* AuYSi [P31m], neutral vacancy on the Si sublattice (next to 6 Au and 3 Y), 27-atom cell: r²SCAN mean outward NN displacement Δr around the defect -0.072 angstrom, displacement d_max of the most displaced host atom 0.283 angstrom
* SnInPd4Mn2 [R-3m], neutral vacancy on the In sublattice, 32-atom cell: PBEsol mean outward NN displacement Δr around the defect -0.122 angstrom, displacement d_max of the most displaced host atom 0.126 angstrom
* Zn2Hg2S3Se [Pm], neutral vacancy on the S sublattice (site 3 of 3), 32-atom cell: HSE06 mean outward NN displacement Δr around the defect -0.322 angstrom, displacement d_max of the most displaced host atom 0.767 angstrom
* Zn5MgS5Te [P3m1], neutral vacancy on the Zn sublattice (site 2 of 5), 48-atom cell: r²SCAN mean outward NN displacement Δr around the defect -0.018 angstrom, displacement d_max of the most displaced host atom 0.176 angstrom
* Zr3Pt2AuAl3 [P31m], neutral Au-on-Zr antisite, 54-atom cell: r²SCAN mean outward NN displacement Δr around the defect -0.021 angstrom, displacement d_max of the most displaced host atom 0.104 angstrom
* PtAs [P-3m1], neutral vacancy on the Pt sublattice, 36-atom cell: r²SCAN mean outward NN displacement Δr around the defect -0.135 angstrom, displacement d_max of the most displaced host atom 0.142 angstrom
* GaAu2Mn [Pmmm], neutral Ga-on-Mn antisite defect, 32-atom cell: r²SCAN mean outward NN displacement Δr around the defect 0.016 angstrom, displacement d_max of the most displaced host atom 0.090 angstrom
* Lu5Si3 [P63/mcm], neutral vacancy on the Lu sublattice (8-fold site), 32-atom cell: r²SCAN mean outward NN displacement Δr around the defect 0.010 angstrom, displacement d_max of the most displaced host atom 0.186 angstrom